Calculated properties

formula, space group, system, theory, remark, result
ordered In0.5Ga0.5O, -, two-dimensional structure, PBE, doubtful, valence band maximum below the vacuum level 7.31 eV
Sn3C, "P3m1, no. 156", -, vdW-DF, -, formation energy per atom 0.57 eV per atom